Relaxed structures from a DFT study of an ordered alloy with As on 1 of 16 Ge sites in Ge (Fd-3m); neutral Ge15As cell of symmetry F-43m, in shear on (111) along [11-2]

They can include metastable forms, forms that only their symmetry keeps from distorting, and reference structures, such as a clean host or a free molecule. Many lattices were held, and may come from another functional.

The crystal with its guest (Ge15As), relaxed in r2SCAN with the lattice free:
{"group": "R3m", "cell": {"a": 8.076, "c": 19.783}, "sites": [["As", "3a", 0, 0, 0], ["Ge", "3a", 0, 0, 0.1277], ["Ge", "3a", 0, 0, 0.5], ["Ge", "3a", 0, 0, 0.6246], ["Ge", "9b", 0.001, 0.5005, 0.1251], ["Ge", "9b", 0.0017, 0.5008, 0.4996], ["Ge", "9b", 0.1675, 0.335, 0.3337], ["Ge", "9b", 0.1702, 0.3404, 0.9574]]}

The crystal with its guest (Ge15As), relaxed in r2SCAN with its shear strain held at 1.4% and its other strains free:
{"group": "Cm", "cell": {"a": 13.935, "b": 8.073, "c": 8.131, "beta": 125.51}, "sites": [["As", "2a", 0.4988, 0.5, 0.9982], ["Ge", "2a", 0.0012, 0, 0.501], ["Ge", "2a", 0.3724, 0.5, 0.6161], ["Ge", "2a", 0.3728, 0.5, 0.1289], ["Ge", "2a", 0.3758, 0, 0.1267], ["Ge", "2a", 0.3758, 0, 0.6253], ["Ge", "2a", 0.4986, 0, 0.9986], ["Ge", "2a", 0.4999, 0, 0.4998], ["Ge", "4b", 0.1251, 0.2508, 0.6254], ["Ge", "4b", 0.1277, 0.2547, 0.1279], ["Ge", "4b", 0.2497, 0.2486, 0.5006], ["Ge", "4b", 0.2499, 0.2486, 0.9988]]}

The crystal with its guest (Ge15As), relaxed in r2SCAN with its shear strain held at 3.5% and its other strains free:
{"group": "Cm", "cell": {"a": 13.873, "b": 8.071, "c": 8.218, "beta": 126.02}, "sites": [["As", "2a", 0.497, 0.5, 0.9967], ["Ge", "2a", 0.0015, 0, 0.5013], ["Ge", "2a", 0.3732, 0.5, 0.6158], ["Ge", "2a", 0.3736, 0.5, 0.1312], ["Ge", "2a", 0.3762, 0, 0.1271], ["Ge", "2a", 0.3763, 0, 0.6257], ["Ge", "2a", 0.498, 0, 0.9978], ["Ge", "2a", 0.4995, 0, 0.4992], ["Ge", "4b", 0.1259, 0.2511, 0.6262], ["Ge", "4b", 0.1276, 0.2539, 0.1279], ["Ge", "4b", 0.2494, 0.2486, 0.4998], ["Ge", "4b", 0.2495, 0.2487, 0.9987]]}

The crystal with its guest (Ge15As), relaxed in r2SCAN with its shear strain held at 7% and its other strains free:
{"group": "Cm", "cell": {"a": 13.771, "b": 8.076, "c": 8.358, "beta": 126.93}, "sites": [["As", "2a", 0.4945, 0.5, 0.9942], ["Ge", "2a", 0.0017, 0, 0.5012], ["Ge", "2a", 0.3744, 0.5, 0.6156], ["Ge", "2a", 0.3746, 0.5, 0.1335], ["Ge", "2a", 0.3771, 0, 0.6264], ["Ge", "2a", 0.3772, 0, 0.1285], ["Ge", "2a", 0.4967, 0, 0.9965], ["Ge", "2a", 0.4992, 0, 0.499], ["Ge", "4b", 0.1272, 0.2512, 0.6275], ["Ge", "4b", 0.1276, 0.253, 0.128], ["Ge", "4b", 0.2487, 0.2484, 0.4989], ["Ge", "4b", 0.2488, 0.2483, 0.9982]]}

The crystal with its guest (Ge15As), relaxed in r2SCAN with its shear strain held at 10.5% and its other strains free:
{"group": "Cm", "cell": {"a": 13.668, "b": 8.078, "c": 8.492, "beta": 127.86}, "sites": [["As", "2a", 0.4925, 0.5, 0.9919], ["Ge", "2a", 0.0016, 0, 0.501], ["Ge", "2a", 0.3755, 0.5, 0.616], ["Ge", "2a", 0.3759, 0.5, 0.1353], ["Ge", "2a", 0.3778, 0, 0.6267], ["Ge", "2a", 0.3782, 0, 0.1298], ["Ge", "2a", 0.4953, 0, 0.9948], ["Ge", "2a", 0.4988, 0, 0.4986], ["Ge", "4b", 0.1279, 0.2524, 0.1283], ["Ge", "4b", 0.1283, 0.2513, 0.6289], ["Ge", "4b", 0.2479, 0.2483, 0.498], ["Ge", "4b", 0.2482, 0.2481, 0.9976]]}

The crystal with its guest (Ge15As), relaxed in r2SCAN with its shear strain held at 14% and its other strains free:
{"group": "Cm", "cell": {"a": 13.573, "b": 8.084, "c": 8.623, "beta": 128.87}, "sites": [["As", "2a", 0.4908, 0.5, 0.9903], ["Ge", "2a", 0.001, 0, 0.5006], ["Ge", "2a", 0.3763, 0.5, 0.6166], ["Ge", "2a", 0.3769, 0.5, 0.1365], ["Ge", "2a", 0.3788, 0, 0.6276], ["Ge", "2a", 0.3791, 0, 0.1308], ["Ge", "2a", 0.4942, 0, 0.9937], ["Ge", "2a", 0.4981, 0, 0.4978], ["Ge", "4b", 0.1287, 0.252, 0.1291], ["Ge", "4b", 0.1292, 0.2513, 0.6298], ["Ge", "4b", 0.2471, 0.248, 0.4974], ["Ge", "4b", 0.2474, 0.248, 0.9967]]}

The crystal with its guest (Ge15As), relaxed in r2SCAN with its shear strain held at 17.5% and its other strains free:
{"group": "Cm", "cell": {"a": 13.496, "b": 8.112, "c": 8.76, "beta": 129.91}, "sites": [["As", "2a", 0.4899, 0.5, 0.9897], ["Ge", "2a", 0.3769, 0.5, 0.6178], ["Ge", "2a", 0.3772, 0.5, 0.1363], ["Ge", "2a", 0.3801, 0, 0.6289], ["Ge", "2a", 0.3801, 0, 0.1318], ["Ge", "2a", 0.4934, 0, 0.9931], ["Ge", "2a", 0.4975, 0, 0.4972], ["Ge", "2a", 0.4999, 0.5, 0.4994], ["Ge", "4b", 0.1298, 0.2518, 0.1302], ["Ge", "4b", 0.1298, 0.251, 0.6302], ["Ge", "4b", 0.2464, 0.2477, 0.4971], ["Ge", "4b", 0.2465, 0.2477, 0.9954]]}

The crystal with its guest (Ge15As), relaxed in r2SCAN with its shear strain held at 21% and its other strains free:
{"group": "Cm", "cell": {"a": 13.409, "b": 8.135, "c": 8.884, "beta": 130.98}, "sites": [["As", "2a", 0.4888, 0.5, 0.9886], ["Ge", "2a", 0.3771, 0.5, 0.1358], ["Ge", "2a", 0.3772, 0.5, 0.6185], ["Ge", "2a", 0.3815, 0, 0.133], ["Ge", "2a", 0.3815, 0, 0.6305], ["Ge", "2a", 0.4927, 0, 0.9924], ["Ge", "2a", 0.4969, 0, 0.4966], ["Ge", "2a", 0.4989, 0.5, 0.4983], ["Ge", "4b", 0.1307, 0.2508, 0.631], ["Ge", "4b", 0.1309, 0.2515, 0.1313], ["Ge", "4b", 0.2456, 0.2471, 0.9943], ["Ge", "4b", 0.2456, 0.2472, 0.4967]]}

The crystal with its guest (Ge15As), relaxed in r2SCAN with its shear strain held at 24.5% and its other strains free:
{"group": "Cm", "cell": {"a": 13.334, "b": 8.164, "c": 9.011, "beta": 132.08}, "sites": [["As", "2a", 0.4878, 0.5, 0.9875], ["Ge", "2a", 0.3771, 0.5, 0.1351], ["Ge", "2a", 0.3773, 0.5, 0.6191], ["Ge", "2a", 0.3828, 0, 0.134], ["Ge", "2a", 0.3831, 0, 0.6326], ["Ge", "2a", 0.4924, 0, 0.9924], ["Ge", "2a", 0.496, 0, 0.4957], ["Ge", "2a", 0.4974, 0.5, 0.4968], ["Ge", "4b", 0.1314, 0.2504, 0.6317], ["Ge", "4b", 0.1323, 0.251, 0.1327], ["Ge", "4b", 0.2445, 0.2468, 0.9929], ["Ge", "4b", 0.2448, 0.2468, 0.496]]}

The crystal with its guest (Ge15As), relaxed in r2SCAN with its shear strain held at 28% and its other strains free:
{"group": "Cm", "cell": {"a": 13.278, "b": 8.196, "c": 9.14, "beta": 133.23}, "sites": [["As", "2a", 0.4864, 0.5, 0.9864], ["Ge", "2a", 0.3775, 0.5, 0.1352], ["Ge", "2a", 0.3779, 0.5, 0.6203], ["Ge", "2a", 0.3842, 0, 0.135], ["Ge", "2a", 0.3845, 0, 0.634], ["Ge", "2a", 0.4917, 0, 0.9917], ["Ge", "2a", 0.4952, 0, 0.495], ["Ge", "2a", 0.4959, 0.5, 0.4956], ["Ge", "4b", 0.1325, 0.2501, 0.6326], ["Ge", "4b", 0.1335, 0.2505, 0.1337], ["Ge", "4b", 0.2435, 0.2467, 0.9922], ["Ge", "4b", 0.2438, 0.2468, 0.4949]]}

The crystal with its guest (Ge15As), relaxed in r2SCAN with its shear strain held at 31.5% and its other strains free:
{"group": "Cm", "cell": {"a": 13.219, "b": 8.218, "c": 9.264, "beta": 134.37}, "sites": [["As", "2a", 0.4844, 0.5, 0.9844], ["Ge", "2a", 0.3793, 0.5, 0.1366], ["Ge", "2a", 0.3795, 0.5, 0.6222], ["Ge", "2a", 0.3855, 0, 0.1361], ["Ge", "2a", 0.3855, 0, 0.6353], ["Ge", "2a", 0.4901, 0, 0.9902], ["Ge", "2a", 0.4943, 0, 0.4943], ["Ge", "2a", 0.4945, 0.5, 0.4943], ["Ge", "4b", 0.1339, 0.2498, 0.634], ["Ge", "4b", 0.1344, 0.2502, 0.1344], ["Ge", "4b", 0.2425, 0.247, 0.9915], ["Ge", "4b", 0.2426, 0.2471, 0.4934]]}

The crystal with its guest (Ge15As), relaxed in r2SCAN with its shear strain held at 35% and its other strains free:
{"group": "Cm", "cell": {"a": 13.15, "b": 8.23, "c": 9.226, "beta": 134.44}, "sites": [["As", "2a", 0.0001, 0, 0.0189], ["Ge", "2a", 0.0001, 0.5, 0.011], ["Ge", "2a", 0.0001, 0, 0.5061], ["Ge", "2a", 0.0003, 0.5, 0.5077], ["Ge", "2a", 0.2428, 0.5, 0.8625], ["Ge", "2a", 0.2495, 0, 0.8619], ["Ge", "2a", 0.2502, 0.5, 0.3625], ["Ge", "2a", 0.2573, 0, 0.3769], ["Ge", "4b", 0.2497, 0.2533, 0.5086], ["Ge", "4b", 0.2503, 0.2467, 0.0092], ["Ge", "4b", 0.4998, 0.2492, 0.3638], ["Ge", "4b", 0.4999, 0.2509, 0.8647]]}

The crystal with its guest (Ge15As), relaxed in r2SCAN with its shear strain held at 33.25% and its other strains free:
{"group": "Cm", "cell": {"a": 13.196, "b": 8.226, "c": 9.327, "beta": 134.96}, "sites": [["As", "2a", 0.4829, 0.5, 0.983], ["Ge", "2a", 0.38, 0.5, 0.1372], ["Ge", "2a", 0.38, 0.5, 0.6228], ["Ge", "2a", 0.3864, 0, 0.6362], ["Ge", "2a", 0.3864, 0, 0.1368], ["Ge", "2a", 0.4896, 0, 0.9897], ["Ge", "2a", 0.4935, 0.5, 0.4936], ["Ge", "2a", 0.494, 0, 0.4941], ["Ge", "4b", 0.1349, 0.2495, 0.6348], ["Ge", "4b", 0.1349, 0.2497, 0.1348], ["Ge", "4b", 0.2419, 0.247, 0.4925], ["Ge", "4b", 0.2419, 0.247, 0.9912]]}

The crystal with its guest (Ge15As), relaxed in r2SCAN with its shear strain held at 42% and its other strains free:
{"group": "Cm", "cell": {"a": 13.009, "b": 8.234, "c": 8.817, "beta": 132.03}, "sites": [["As", "2a", 0.4999, 0.5, 0.0244], ["Ge", "2a", 0.0002, 0.5, 0.0162], ["Ge", "2a", 0.0002, 0, 0.5104], ["Ge", "2a", 0.0009, 0.5, 0.5113], ["Ge", "2a", 0.2428, 0.5, 0.8586], ["Ge", "2a", 0.2488, 0, 0.8567], ["Ge", "2a", 0.2499, 0.5, 0.3576], ["Ge", "2a", 0.257, 0, 0.372], ["Ge", "4b", 0.2499, 0.2469, 0.012], ["Ge", "4b", 0.251, 0.253, 0.5126], ["Ge", "4b", 0.4994, 0.2517, 0.8619], ["Ge", "4b", 0.4999, 0.2494, 0.3599]]}

The crystal with its guest (Ge15As), relaxed in r2SCAN with its shear strain held at 38.5% and its other strains free:
{"group": "Cm", "cell": {"a": 13.068, "b": 8.254, "c": 9.01, "beta": 133.25}, "sites": [["As", "2a", 0.4999, 0.5, 0.0209], ["Ge", "2a", 0.0001, 0.5, 0.0124], ["Ge", "2a", 0.0004, 0, 0.5081], ["Ge", "2a", 0.0004, 0.5, 0.5096], ["Ge", "2a", 0.2431, 0.5, 0.8614], ["Ge", "2a", 0.2498, 0, 0.8603], ["Ge", "2a", 0.2499, 0.5, 0.3601], ["Ge", "2a", 0.2568, 0, 0.3748], ["Ge", "4b", 0.2501, 0.2533, 0.5102], ["Ge", "4b", 0.2502, 0.2467, 0.0105], ["Ge", "4b", 0.4998, 0.2513, 0.8631], ["Ge", "4b", 0.4998, 0.2491, 0.3623]]}

The crystal with its guest (Ge15As), relaxed in PBEsol with the lattice free:
{"group": "F-43m", "cell": {"a": 11.403}, "sites": [["As", "4a", 0, 0, 0], ["Ge", "4b", 0, 0, 0.5], ["Ge", "16e", 0.1246, 0.1246, 0.6246], ["Ge", "16e", 0.1277, 0.1277, 0.1277], ["Ge", "24g", 0.0015, 0.25, 0.75]]}

The crystal with its guest (Ge15As), relaxed in PBEsol with its shear strain held at 1.4% and its other strains free:
{"group": "Cm", "cell": {"a": 13.91, "b": 8.063, "c": 8.116, "beta": 125.52}, "sites": [["As", "2a", 0.4989, 0.5, 0.9984], ["Ge", "2a", 0.0016, 0, 0.5013], ["Ge", "2a", 0.3724, 0.5, 0.6161], ["Ge", "2a", 0.3728, 0.5, 0.1289], ["Ge", "2a", 0.3757, 0, 0.1267], ["Ge", "2a", 0.3758, 0, 0.6252], ["Ge", "2a", 0.4983, 0, 0.9982], ["Ge", "2a", 0.4998, 0, 0.4997], ["Ge", "4b", 0.125, 0.2509, 0.6253], ["Ge", "4b", 0.1278, 0.2549, 0.1281], ["Ge", "4b", 0.2497, 0.2484, 0.501], ["Ge", "4b", 0.2498, 0.2484, 0.9984]]}

The crystal with its guest (Ge15As), relaxed in PBEsol with its shear strain held at 3.5% and its other strains free:
{"group": "Cm", "cell": {"a": 13.845, "b": 8.064, "c": 8.202, "beta": 126.02}, "sites": [["As", "2a", 0.4973, 0.5, 0.9967], ["Ge", "2a", 0.0017, 0, 0.5013], ["Ge", "2a", 0.373, 0.5, 0.6157], ["Ge", "2a", 0.3735, 0.5, 0.1307], ["Ge", "2a", 0.3763, 0, 0.1274], ["Ge", "2a", 0.3763, 0, 0.6259], ["Ge", "2a", 0.4978, 0, 0.9977], ["Ge", "2a", 0.4994, 0, 0.4992], ["Ge", "4b", 0.1258, 0.2511, 0.6262], ["Ge", "4b", 0.1278, 0.2542, 0.1282], ["Ge", "4b", 0.2493, 0.2483, 0.5001], ["Ge", "4b", 0.2495, 0.2484, 0.9983]]}

The crystal with its guest (Ge15As), relaxed in PBEsol with its shear strain held at 7% and its other strains free:
{"group": "Cm", "cell": {"a": 13.747, "b": 8.072, "c": 8.342, "beta": 126.94}, "sites": [["As", "2a", 0.4949, 0.5, 0.9944], ["Ge", "2a", 0.0018, 0, 0.5014], ["Ge", "2a", 0.3742, 0.5, 0.6158], ["Ge", "2a", 0.3745, 0.5, 0.133], ["Ge", "2a", 0.3772, 0, 0.6265], ["Ge", "2a", 0.3772, 0, 0.1287], ["Ge", "2a", 0.4966, 0, 0.9964], ["Ge", "2a", 0.499, 0, 0.4988], ["Ge", "4b", 0.1271, 0.2513, 0.6275], ["Ge", "4b", 0.1278, 0.2533, 0.1282], ["Ge", "4b", 0.2486, 0.2481, 0.499], ["Ge", "4b", 0.2488, 0.2482, 0.9979]]}

The crystal with its guest (Ge15As), relaxed in PBEsol with its shear strain held at 10.5% and its other strains free:
{"group": "Cm", "cell": {"a": 13.64, "b": 8.084, "c": 8.474, "beta": 127.89}, "sites": [["As", "2a", 0.4929, 0.5, 0.9926], ["Ge", "2a", 0.0015, 0, 0.501], ["Ge", "2a", 0.3751, 0.5, 0.6162], ["Ge", "2a", 0.3752, 0.5, 0.1342], ["Ge", "2a", 0.3782, 0, 0.13], ["Ge", "2a", 0.3783, 0, 0.6274], ["Ge", "2a", 0.4954, 0, 0.9952], ["Ge", "2a", 0.4988, 0, 0.4985], ["Ge", "4b", 0.1281, 0.2527, 0.1286], ["Ge", "4b", 0.1282, 0.2512, 0.6285], ["Ge", "4b", 0.2479, 0.2478, 0.997], ["Ge", "4b", 0.248, 0.2478, 0.4983]]}

The crystal with its guest (Ge15As), relaxed in PBEsol with its shear strain held at 14% and its other strains free:
{"group": "Cm", "cell": {"a": 13.544, "b": 8.088, "c": 8.604, "beta": 128.9}, "sites": [["As", "2a", 0.4911, 0.5, 0.9907], ["Ge", "2a", 0.001, 0, 0.5005], ["Ge", "2a", 0.3758, 0.5, 0.6167], ["Ge", "2a", 0.376, 0.5, 0.1353], ["Ge", "2a", 0.3794, 0, 0.1313], ["Ge", "2a", 0.3795, 0, 0.6283], ["Ge", "2a", 0.494, 0, 0.9938], ["Ge", "2a", 0.4983, 0, 0.4979], ["Ge", "4b", 0.1289, 0.2523, 0.1293], ["Ge", "4b", 0.1293, 0.2512, 0.6298], ["Ge", "4b", 0.2471, 0.2474, 0.4975], ["Ge", "4b", 0.2471, 0.2475, 0.9961]]}

The crystal with its guest (Ge15As), relaxed in PBEsol with its shear strain held at 17.5% and its other strains free:
{"group": "Cm", "cell": {"a": 13.448, "b": 8.102, "c": 8.728, "beta": 129.95}, "sites": [["As", "2a", 0.4898, 0.5, 0.9894], ["Ge", "2a", 0.0003, 0, 0.5], ["Ge", "2a", 0.3763, 0.5, 0.6176], ["Ge", "2a", 0.3769, 0.5, 0.1359], ["Ge", "2a", 0.3805, 0, 0.6292], ["Ge", "2a", 0.3808, 0, 0.1325], ["Ge", "2a", 0.493, 0, 0.9926], ["Ge", "2a", 0.4974, 0, 0.4972], ["Ge", "4b", 0.1299, 0.252, 0.1302], ["Ge", "4b", 0.1303, 0.2511, 0.6308], ["Ge", "4b", 0.246, 0.2472, 0.4967], ["Ge", "4b", 0.2464, 0.2473, 0.9952]]}

The crystal with its guest (Ge15As), relaxed in PBEsol with its shear strain held at 21% and its other strains free:
{"group": "Cm", "cell": {"a": 13.36, "b": 8.124, "c": 8.852, "beta": 131.04}, "sites": [["As", "2a", 0.4884, 0.5, 0.9881], ["Ge", "2a", 0.3768, 0.5, 0.6187], ["Ge", "2a", 0.3773, 0.5, 0.1356], ["Ge", "2a", 0.3819, 0, 0.6309], ["Ge", "2a", 0.3823, 0, 0.1338], ["Ge", "2a", 0.4925, 0, 0.992], ["Ge", "2a", 0.4966, 0, 0.4964], ["Ge", "2a", 0.4987, 0.5, 0.4984], ["Ge", "4b", 0.1311, 0.2507, 0.6316], ["Ge", "4b", 0.1313, 0.2514, 0.1315], ["Ge", "4b", 0.245, 0.2469, 0.4959], ["Ge", "4b", 0.2454, 0.247, 0.994]]}

The crystal with its guest (Ge15As), relaxed in PBEsol with its shear strain held at 24.5% and its other strains free:
{"group": "Cm", "cell": {"a": 13.299, "b": 8.154, "c": 8.985, "beta": 132.14}, "sites": [["As", "2a", 0.4861, 0.5, 0.986], ["Ge", "2a", 0.377, 0.5, 0.6192], ["Ge", "2a", 0.3771, 0.5, 0.1351], ["Ge", "2a", 0.3839, 0, 0.1353], ["Ge", "2a", 0.3844, 0, 0.6336], ["Ge", "2a", 0.4917, 0, 0.9916], ["Ge", "2a", 0.4967, 0, 0.4963], ["Ge", "2a", 0.4972, 0.5, 0.4968], ["Ge", "4b", 0.132, 0.2505, 0.1322], ["Ge", "4b", 0.1326, 0.2499, 0.6329], ["Ge", "4b", 0.2441, 0.2465, 0.993], ["Ge", "4b", 0.2442, 0.2462, 0.4949]]}

The crystal with its guest (Ge15As), relaxed in PBEsol with its shear strain held at 31.5% and its other strains free:
{"group": "Cm", "cell": {"a": 13.169, "b": 8.188, "c": 9.231, "beta": 134.41}, "sites": [["As", "2a", 0.4827, 0.5, 0.9824], ["Ge", "2a", 0.3801, 0.5, 0.6234], ["Ge", "2a", 0.3807, 0.5, 0.1375], ["Ge", "2a", 0.3864, 0, 0.6361], ["Ge", "2a", 0.3876, 0, 0.138], ["Ge", "2a", 0.4896, 0, 0.9893], ["Ge", "2a", 0.493, 0.5, 0.4932], ["Ge", "2a", 0.4935, 0, 0.4938], ["Ge", "4b", 0.135, 0.2495, 0.6352], ["Ge", "4b", 0.1351, 0.2496, 0.1349], ["Ge", "4b", 0.2411, 0.2469, 0.4916], ["Ge", "4b", 0.242, 0.2467, 0.9913]]}

The crystal with its guest (Ge15As), relaxed in PBEsol with its shear strain held at 28% and its other strains free:
{"group": "Cm", "cell": {"a": 13.23, "b": 8.184, "c": 9.109, "beta": 133.25}, "sites": [["As", "2a", 0.4853, 0.5, 0.985], ["Ge", "2a", 0.3782, 0.5, 0.6213], ["Ge", "2a", 0.3786, 0.5, 0.1358], ["Ge", "2a", 0.3847, 0, 0.6344], ["Ge", "2a", 0.3857, 0, 0.1364], ["Ge", "2a", 0.491, 0, 0.9906], ["Ge", "2a", 0.495, 0, 0.495], ["Ge", "2a", 0.4951, 0.5, 0.495], ["Ge", "4b", 0.1333, 0.2497, 0.6337], ["Ge", "4b", 0.1338, 0.2503, 0.1338], ["Ge", "4b", 0.2427, 0.2467, 0.4935], ["Ge", "4b", 0.2434, 0.2465, 0.9923]]}

The crystal with its guest (Ge15As), relaxed in PBEsol with its shear strain held at 29.75% and its other strains free:
{"group": "Cm", "cell": {"a": 13.201, "b": 8.177, "c": 9.172, "beta": 133.82}, "sites": [["As", "2a", 0.483, 0.5, 0.9828], ["Ge", "2a", 0.3791, 0.5, 0.6219], ["Ge", "2a", 0.3794, 0.5, 0.1366], ["Ge", "2a", 0.3866, 0, 0.636], ["Ge", "2a", 0.3867, 0, 0.1376], ["Ge", "2a", 0.4901, 0, 0.9901], ["Ge", "2a", 0.4943, 0.5, 0.494], ["Ge", "2a", 0.4948, 0, 0.4946], ["Ge", "4b", 0.1339, 0.2495, 0.1341], ["Ge", "4b", 0.1347, 0.2494, 0.6349], ["Ge", "4b", 0.2421, 0.2464, 0.4925], ["Ge", "4b", 0.2423, 0.2464, 0.9917]]}

The crystal with its guest (Ge15As), relaxed in RPBE with the lattice free:
{"group": "F-43m", "cell": {"a": 11.71}, "sites": [["As", "4a", 0, 0, 0], ["Ge", "4b", 0, 0, 0.5], ["Ge", "16e", 0.1245, 0.1245, 0.6245], ["Ge", "16e", 0.1275, 0.1275, 0.1275], ["Ge", "24g", 0.0015, 0.25, 0.75]]}

The crystal with its guest (Ge15As), relaxed in RPBE with its shear strain held at 1.4% and its other strains free:
{"group": "Cm", "cell": {"a": 14.275, "b": 8.281, "c": 8.33, "beta": 125.5}, "sites": [["As", "2a", 0.4992, 0.5, 0.9986], ["Ge", "2a", 0.0015, 0, 0.5013], ["Ge", "2a", 0.3726, 0.5, 0.6169], ["Ge", "2a", 0.3729, 0.5, 0.1284], ["Ge", "2a", 0.3757, 0, 0.1267], ["Ge", "2a", 0.3757, 0, 0.625], ["Ge", "2a", 0.4983, 0, 0.9983], ["Ge", "2a", 0.4999, 0, 0.4998], ["Ge", "4b", 0.1248, 0.251, 0.6251], ["Ge", "4b", 0.1275, 0.2545, 0.1278], ["Ge", "4b", 0.2498, 0.2484, 0.5011], ["Ge", "4b", 0.2499, 0.2485, 0.9985]]}

The crystal with its guest (Ge15As), relaxed in RPBE with its shear strain held at 3.5% and its other strains free:
{"group": "Cm", "cell": {"a": 14.21, "b": 8.28, "c": 8.421, "beta": 125.94}, "sites": [["As", "2a", 0.4979, 0.5, 0.9973], ["Ge", "2a", 0.0014, 0, 0.5011], ["Ge", "2a", 0.3731, 0.5, 0.6168], ["Ge", "2a", 0.3735, 0.5, 0.1299], ["Ge", "2a", 0.3762, 0, 0.1273], ["Ge", "2a", 0.3762, 0, 0.6256], ["Ge", "2a", 0.498, 0, 0.9978], ["Ge", "2a", 0.4996, 0, 0.4993], ["Ge", "4b", 0.1254, 0.251, 0.6258], ["Ge", "4b", 0.1277, 0.2538, 0.1282], ["Ge", "4b", 0.2495, 0.2483, 0.5005], ["Ge", "4b", 0.2495, 0.2483, 0.9981]]}

The crystal with its guest (Ge15As), relaxed in RPBE with its shear strain held at 7% and its other strains free:
{"group": "Cm", "cell": {"a": 14.103, "b": 8.281, "c": 8.566, "beta": 126.8}, "sites": [["As", "2a", 0.496, 0.5, 0.9955], ["Ge", "2a", 0.0011, 0, 0.5005], ["Ge", "2a", 0.374, 0.5, 0.6169], ["Ge", "2a", 0.3745, 0.5, 0.1317], ["Ge", "2a", 0.3769, 0, 0.1282], ["Ge", "2a", 0.3769, 0, 0.6264], ["Ge", "2a", 0.4971, 0, 0.9968], ["Ge", "2a", 0.4991, 0, 0.4987], ["Ge", "4b", 0.1263, 0.251, 0.6268], ["Ge", "4b", 0.1281, 0.253, 0.1287], ["Ge", "4b", 0.2488, 0.2482, 0.4997], ["Ge", "4b", 0.249, 0.2482, 0.9975]]}

The crystal with its guest (Ge15As), relaxed in RPBE with its shear strain held at 10.5% and its other strains free:
{"group": "Cm", "cell": {"a": 14.001, "b": 8.289, "c": 8.704, "beta": 127.78}, "sites": [["As", "2a", 0.4944, 0.5, 0.994], ["Ge", "2a", 0.0006, 0, 0.5002], ["Ge", "2a", 0.3748, 0.5, 0.6172], ["Ge", "2a", 0.3752, 0.5, 0.133], ["Ge", "2a", 0.3778, 0, 0.6272], ["Ge", "2a", 0.3778, 0, 0.1292], ["Ge", "2a", 0.4961, 0, 0.9958], ["Ge", "2a", 0.4986, 0, 0.4983], ["Ge", "4b", 0.1273, 0.2509, 0.6277], ["Ge", "4b", 0.1286, 0.2525, 0.129], ["Ge", "4b", 0.2482, 0.2479, 0.499], ["Ge", "4b", 0.2483, 0.248, 0.9968]]}

The crystal with its guest (Ge15As), relaxed in RPBE with its shear strain held at 14% and its other strains free:
{"group": "Cm", "cell": {"a": 13.895, "b": 8.301, "c": 8.835, "beta": 128.78}, "sites": [["As", "2a", 0.4929, 0.5, 0.9925], ["Ge", "2a", 0, 0, 0.4995], ["Ge", "2a", 0.3754, 0.5, 0.6176], ["Ge", "2a", 0.3758, 0.5, 0.1337], ["Ge", "2a", 0.3788, 0, 0.628], ["Ge", "2a", 0.3788, 0, 0.1303], ["Ge", "2a", 0.4951, 0, 0.9947], ["Ge", "2a", 0.4982, 0, 0.4978], ["Ge", "4b", 0.1281, 0.2508, 0.6286], ["Ge", "4b", 0.1292, 0.2522, 0.1297], ["Ge", "4b", 0.2475, 0.2476, 0.4985], ["Ge", "4b", 0.2476, 0.2477, 0.9961]]}

The crystal with its guest (Ge15As), relaxed in RPBE with its shear strain held at 17.5% and its other strains free:
{"group": "Cm", "cell": {"a": 13.807, "b": 8.308, "c": 8.969, "beta": 129.84}, "sites": [["As", "2a", 0.4917, 0.5, 0.9913], ["Ge", "2a", 0.3759, 0.5, 0.6181], ["Ge", "2a", 0.3763, 0.5, 0.1341], ["Ge", "2a", 0.3801, 0, 0.1316], ["Ge", "2a", 0.3801, 0, 0.6293], ["Ge", "2a", 0.4939, 0, 0.9936], ["Ge", "2a", 0.4974, 0, 0.4971], ["Ge", "2a", 0.4992, 0.5, 0.4987], ["Ge", "4b", 0.1291, 0.2507, 0.6296], ["Ge", "4b", 0.1303, 0.252, 0.1308], ["Ge", "4b", 0.2466, 0.2472, 0.4979], ["Ge", "4b", 0.2467, 0.2473, 0.9949]]}

The crystal with its guest (Ge15As), relaxed in RPBE with its shear strain held at 21% and its other strains free:
{"group": "Cm", "cell": {"a": 13.721, "b": 8.333, "c": 9.097, "beta": 130.94}, "sites": [["As", "2a", 0.4901, 0.5, 0.9899], ["Ge", "2a", 0.3765, 0.5, 0.6188], ["Ge", "2a", 0.3766, 0.5, 0.1343], ["Ge", "2a", 0.3814, 0, 0.6306], ["Ge", "2a", 0.3816, 0, 0.1329], ["Ge", "2a", 0.4931, 0, 0.9928], ["Ge", "2a", 0.4967, 0, 0.4964], ["Ge", "2a", 0.4981, 0.5, 0.4975], ["Ge", "4b", 0.13, 0.2504, 0.6304], ["Ge", "4b", 0.1314, 0.2515, 0.1317], ["Ge", "4b", 0.2457, 0.247, 0.4973], ["Ge", "4b", 0.2459, 0.2469, 0.994]]}

The crystal with its guest (Ge15As), relaxed in RPBE with its shear strain held at 24.5% and its other strains free:
{"group": "Cm", "cell": {"a": 13.66, "b": 8.353, "c": 9.233, "beta": 132.07}, "sites": [["As", "2a", 0.489, 0.5, 0.9888], ["Ge", "2a", 0.3769, 0.5, 0.6197], ["Ge", "2a", 0.377, 0.5, 0.1343], ["Ge", "2a", 0.383, 0, 0.6326], ["Ge", "2a", 0.3832, 0, 0.1341], ["Ge", "2a", 0.4922, 0, 0.992], ["Ge", "2a", 0.4958, 0, 0.4955], ["Ge", "2a", 0.4968, 0.5, 0.4963], ["Ge", "4b", 0.131, 0.2501, 0.6313], ["Ge", "4b", 0.1327, 0.2511, 0.1329], ["Ge", "4b", 0.2447, 0.2467, 0.4962], ["Ge", "4b", 0.2448, 0.2467, 0.9928]]}

The crystal with its guest (Ge15As), relaxed in RPBE with its shear strain held at 28% and its other strains free:
{"group": "Cm", "cell": {"a": 13.597, "b": 8.386, "c": 9.363, "beta": 133.22}, "sites": [["As", "2a", 0.4872, 0.5, 0.9871], ["Ge", "2a", 0.3775, 0.5, 0.6207], ["Ge", "2a", 0.3775, 0.5, 0.1343], ["Ge", "2a", 0.3847, 0, 0.6346], ["Ge", "2a", 0.3848, 0, 0.1352], ["Ge", "2a", 0.4916, 0, 0.9915], ["Ge", "2a", 0.4951, 0, 0.4949], ["Ge", "2a", 0.4951, 0.5, 0.4947], ["Ge", "4b", 0.132, 0.2496, 0.6323], ["Ge", "4b", 0.1338, 0.2505, 0.134], ["Ge", "4b", 0.2437, 0.2465, 0.4951], ["Ge", "4b", 0.2438, 0.2465, 0.9921]]}
